Simulation summary

the barium gallium niobium oxide Ba2GaNbO6 (Fm-3m, no. 225) (-3% biaxial strain in the (111) plane) was studied in DFT-PBEsol, where its frequency of the lowest Γ-point optical mode (negative values denote imaginary frequencies) equals 122.2 1/cm, its average high-frequency dielectric constant equals 5.135, its directionally averaged long-wavelength refractive index equals 2.266 and its n_e − n_o equals 0.024.